DFT results

Q: What does r2SCAN+rVV10 give for (Sc, V):ZrO₂, antipolar orthorhombic Pbca, Sc/(all cations) = 6.25%, V/(all cations) = 6.25% (zero pressure, one Zr₂₈Sc₂V₂O₆₄ SQS)?
A: The effective coordination number (ECN) of Sc is 6.8, the mean bond length of scandium atoms is 2.163 Å, the effective coordination number (ECN) of Zr is 6.8, the mean bond length of zirconium atoms is 2.143 Å, the effective coordination number (ECN) of V is 5.8 and the mean bond length of vanadium atoms is 1.939 Å.